Simulation summary

Calculations on a freestanding HfO2 membrane with (001) faces and 6 cation layers, derived from the tetragonal P42/nmc polymorph (planes indexed using lattice constants 3.6, 3.6, 5.2 Å, after adsorption of 4 H2O on each face of the 25 Å² cell) with r²SCAN+rVV10 (remark: not checked against measurements; it may have no barrier to the lower form; only metastable) yield a σ_surf along the 5.04 Å cell vector (tension-positive convention) of -1.09 N/m, an in-plane surface stress normal to the 5.04 Å lattice vector (positive = tensile) of -1.06 N/m and an unsigned shear surface stress along the cell's 5.04 Å side of 1.42 N/m.